| Formula | Symmetry | Case | Theory | Remark | Result |
|---|---|---|---|---|---|
| paralstonite Ba$_{0.5}$Ca$_{0.5}$CO$_{3}$ | - | hole-type charge carriers | HSE06 + SOC | - | thermoelectric power (TEP) at 900 K with doping of 1e+18 per cubic centimetre 779 uV/K; thermoelectric power (TEP) at 900 K with doping of 1e+19 per cubic centimetre 581 uV/K; thermoelectric power (TEP) at 900 K with doping of 1e+20 per cubic centimetre 382 uV/K; thermoelectric power (TEP) at 900 K with doping of 1e+21 per cubic centimetre 180 uV/K |
| InAl3As4 | P-43m | holes | HSE06 + SOC | - | thermoelectric power (TEP) at 900 K with doping of 1e+18 per cubic centimetre 679 uV/K; thermoelectric power (TEP) at 900 K with doping of 1e+19 per cubic centimetre 481 uV/K; thermoelectric power (TEP) at 900 K with doping of 1e+20 per cubic centimetre 289 uV/K; thermoelectric power (TEP) at 900 K with doping of 1e+21 per cubic centimetre 132 uV/K |
| CdPdF$_{6}$ | No. 148 | electron carriers | r2SCAN + SOC | - | thermoelectric power (TEP) at 900 K with doping of 1e+18 per cubic centimetre -857 uV/K; thermoelectric power (TEP) at 900 K with doping of 1e+19 per cubic centimetre -658 uV/K; thermoelectric power (TEP) at 900 K with doping of 1e+20 per cubic centimetre -460 uV/K; thermoelectric power (TEP) at 900 K with doping of 1e+21 per cubic centimetre -261 uV/K |
| C3H4LiN7O | P-1 | electrons | HSE06 + SOC | - | thermoelectric power (TEP) at 900 K with doping of 1e+18 per cubic centimetre -690 uV/K; thermoelectric power (TEP) at 900 K with doping of 1e+19 per cubic centimetre -491 uV/K; thermoelectric power (TEP) at 900 K with doping of 1e+20 per cubic centimetre -294 uV/K; thermoelectric power (TEP) at 900 K with doping of 1e+21 per cubic centimetre -105 uV/K |
| ilmenite-type LiAsO$_{3}$ | - | hole-type charge carriers | HSE06 + SOC | - | thermoelectric power (TEP) at 900 K with doping of 1e+18 per cubic centimetre 912 uV/K; thermoelectric power (TEP) at 900 K with doping of 1e+19 per cubic centimetre 714 uV/K; thermoelectric power (TEP) at 900 K with doping of 1e+20 per cubic centimetre 516 uV/K; thermoelectric power (TEP) at 900 K with doping of 1e+21 per cubic centimetre 317 uV/K |
| Zn$_{2}$GeTe$_{4}$ | No. 121 | hole-type charge carriers | r2SCAN + SOC | The undoped crystal's own electrons and holes change the coefficient by 10 μV/K or more up to 10¹⁸ per cm³ at 600 K and up to 10¹⁹ at 900 K, and the second set's often at heavier doping and lower temperature too. Those values hang on the gap, and on giving electrons and holes the same relaxation time. r2SCAN usually makes a gap too narrow. HSE06 gives these bands a gap of 0.88 eV | thermoelectric power (TEP) at 900 K with doping of 1e+18 per cubic centimetre 81 uV/K; thermoelectric power (TEP) at 900 K with doping of 1e+19 per cubic centimetre 341 uV/K; thermoelectric power (TEP) at 900 K with doping of 1e+20 per cubic centimetre 250 uV/K; thermoelectric power (TEP) at 900 K with doping of 1e+21 per cubic centimetre 98 uV/K |
| Ca2Sb | I4/mmm | electrons | HSE06 + SOC | - | thermoelectric power (TEP) at 900 K with doping of 1e+18 per cubic centimetre -188 uV/K; thermoelectric power (TEP) at 900 K with doping of 1e+19 per cubic centimetre -218 uV/K; thermoelectric power (TEP) at 900 K with doping of 1e+20 per cubic centimetre -226 uV/K; thermoelectric power (TEP) at 900 K with doping of 1e+21 per cubic centimetre -90 uV/K |
| orthorhombic KCdF$_{3}$ | - | hole-type charge carriers | HSE06 + SOC | - | thermoelectric power (TEP) at 900 K with doping of 1e+18 per cubic centimetre 800 uV/K; thermoelectric power (TEP) at 900 K with doping of 1e+19 per cubic centimetre 602 uV/K; thermoelectric power (TEP) at 900 K with doping of 1e+20 per cubic centimetre 403 uV/K; thermoelectric power (TEP) at 900 K with doping of 1e+21 per cubic centimetre 204 uV/K |
| Sr2NF | Fd-3m | electrons | HSE06 + SOC | - | thermoelectric power (TEP) at 900 K with doping of 1e+18 per cubic centimetre -518 uV/K; thermoelectric power (TEP) at 900 K with doping of 1e+19 per cubic centimetre -322 uV/K; thermoelectric power (TEP) at 900 K with doping of 1e+20 per cubic centimetre -149 uV/K |
| HgPdP2O7 | C2/c | holes | HSE06 + SOC | The holes are so heavy that they may hop rather than move in bands, which the calculation assumes | thermoelectric power (TEP) at 900 K with doping of 1e+18 per cubic centimetre 821 uV/K; thermoelectric power (TEP) at 900 K with doping of 1e+19 per cubic centimetre 622 uV/K; thermoelectric power (TEP) at 900 K with doping of 1e+20 per cubic centimetre 424 uV/K; thermoelectric power (TEP) at 900 K with doping of 1e+21 per cubic centimetre 224 uV/K |
| Sn$_{3}$(PO$_{4}$)F$_{3}$ | No. 146 | hole-type charge carriers | r2SCAN + SOC | - | thermoelectric power (TEP) at 900 K with doping of 1e+18 per cubic centimetre 839 uV/K; thermoelectric power (TEP) at 900 K with doping of 1e+19 per cubic centimetre 640 uV/K; thermoelectric power (TEP) at 900 K with doping of 1e+20 per cubic centimetre 442 uV/K; thermoelectric power (TEP) at 900 K with doping of 1e+21 per cubic centimetre 242 uV/K |
| Ag$_{2}$HgSiTeSe$_{3}$ | No. 8 | electron carriers | HSE06 + SOC | - | thermoelectric power (TEP) at 900 K with doping of 1e+18 per cubic centimetre -375 uV/K; thermoelectric power (TEP) at 900 K with doping of 1e+19 per cubic centimetre -217 uV/K; thermoelectric power (TEP) at 900 K with doping of 1e+20 per cubic centimetre -116 uV/K |
| TaSbO$_{4}$ | No. 52 | electron carriers | r2SCAN + SOC | - | thermoelectric power (TEP) at 900 K with doping of 1e+18 per cubic centimetre -786 uV/K; thermoelectric power (TEP) at 900 K with doping of 1e+19 per cubic centimetre -588 uV/K; thermoelectric power (TEP) at 900 K with doping of 1e+20 per cubic centimetre -390 uV/K; thermoelectric power (TEP) at 900 K with doping of 1e+21 per cubic centimetre -195 uV/K |
| AgGeBO$_{4}$ | No. 82 | hole-type charge carriers | r2SCAN + SOC | - | thermoelectric power (TEP) at 900 K with doping of 1e+18 per cubic centimetre 854 uV/K; thermoelectric power (TEP) at 900 K with doping of 1e+19 per cubic centimetre 656 uV/K; thermoelectric power (TEP) at 900 K with doping of 1e+20 per cubic centimetre 457 uV/K; thermoelectric power (TEP) at 900 K with doping of 1e+21 per cubic centimetre 257 uV/K |
| SrTiF$_{6}$ | No. 225 | electron carriers | r2SCAN + SOC | The electrons are so heavy that they may hop rather than move in bands, which the calculation assumes | thermoelectric power (TEP) at 900 K with doping of 1e+18 per cubic centimetre -883 uV/K; thermoelectric power (TEP) at 900 K with doping of 1e+19 per cubic centimetre -684 uV/K; thermoelectric power (TEP) at 900 K with doping of 1e+20 per cubic centimetre -486 uV/K; thermoelectric power (TEP) at 900 K with doping of 1e+21 per cubic centimetre -285 uV/K |
| HfPN3 | C2/c | holes | r2SCAN + SOC | - | thermoelectric power (TEP) at 900 K with doping of 1e+18 per cubic centimetre 726 uV/K; thermoelectric power (TEP) at 900 K with doping of 1e+19 per cubic centimetre 528 uV/K; thermoelectric power (TEP) at 900 K with doping of 1e+20 per cubic centimetre 332 uV/K; thermoelectric power (TEP) at 900 K with doping of 1e+21 per cubic centimetre 158 uV/K |